DFT (r2SCAN) gives La2YTa3O12 in C2/c (remark: without LO-TO splitting) a highest zone-center phonon frequency of 824 cm⁻¹.

hybrid DFT (HSE06) gives ruarsite (RuAsS) in P21/c a lattice thermal conductivity along a at 300 K by the Boltzmann equation in HSE06 of 42.58 W/(m K), a lattice thermal conductivity along b at 300 K by the Boltzmann equation in HSE06 of 39.03 W/(m K), a lattice thermal conductivity along c at 300 K by the Boltzmann equation in HSE06 of 45.13 W/(m K), a free path beyond which half of the heat is carried at 300 K by the Boltzmann equation in HSE06 of 143.7 nm, a mean lattice thermal conductivity with one isotope of each element at 300 K by the Boltzmann equation in HSE06 of 45.42 W/(m K) and a share of the heat-carrying phonons' scattering that is by four-phonon collisions at 300 K by the Boltzmann equation in HSE06 of 1.4 %.

AMSET (on HSE06's bands) gives RhIrSe3 in R3c (wavelength: 980, thickness: 1500, diameter: 20, bias: 2, gap: HSE06, bands: hse06) a mobility of electrons in the photodiode of 370.3 cm²/(V s) and a mobility of holes in the photodiode of 1371.0 cm²/(V s).

DFT (r2SCAN) gives NaRhS2 in R-3m a bulk modulus of 74 GPa.